Computed values

crystal; space group; method; result
Y2CrAgC; P4/mmm; DFT (r2SCAN); "colour CIELAB (L*) 70; colour CIELAB (a*) 1; colour CIELAB (b*) -3; colour CIELAB (C*) 3"
BaBr₂O₆; No. 15; DFT (r2SCAN); elastic constant (C46) -3.7 GPa
HfYSi; No. 129; DFT (r2SCAN); "mean spins with what they induce (Y) 0.18 μB; mean spins with what they induce (Hf) 0.22 μB"
Zr3Rh2Cu; Cmmm; DFT (r2SCAN); "plasma frequency 4.98 eV; rms Fermi velocity 4.75 ×10⁵ m/s; resistivity times mean free path 9.78 ×10⁻¹⁶ Ω m²; lowest plasma frequency 4.05 eV; highest plasma frequency 5.84 eV; resistivity times mean free path along best axis 7.11 ×10⁻¹⁶ Ω m²"